Calculated properties

r²SCAN+U predicts that GdTi(BO3)2 (space group P-1) has a density of 4.93 g/cm³ and an energy above competing phases of 17 meV/atom.
r2SCAN gives the (111) surface plane of cubic ordered Na0.5Li1.5O (space group Ia-3, cubic) a surface energy of 0.55 J/m².